First-principles data

formula & symmetry & functional & remark & largest atomic magnetic moment [μ_B] & saturation magnetization [T] & absolute value of the spin polarization at E$_F$ [%] & energetic preference for ferromagnetism over the lowest-lying alternative ordering [meV per magnetic atom] \\
\hline
AlTiIr$_2$ & #139 & r2SCAN meta-GGA & the magnetic order is undecided & 0.31 & 0.16 & 0.00 & 4.1 \\